First-principles data

According to rev-vdW-DF2, NF3 on unpassivated, bare Ni(111) (associative (non-dissociative) adsorption at 1.20 nm⁻²) (remark: at best metastable, as a reacted form is lower in r2SCAN+rVV10) has a shortest N_ads–Ni_surf bond distance of 1.87 Å.